First-principles data

formula; case; functional; shortest Rh-Rh distance in the cluster [angstrom]; distance to the nearest surface O atom [angstrom]; net Bader charge of the cluster [e]; net spin magnetization of the cluster by Hirshfeld partitioning [μ_B]; binding energy of the cluster to the surface, relative to the free cluster in the same frozen geometry (positive if bound) [eV]
Rh_4 cluster on the clean m-ZrO2(-111) surface; lowest-energy 3D or upright configuration; r2SCAN+rVV10; 2.41; 2.14; 0.10; 1.9; 5.67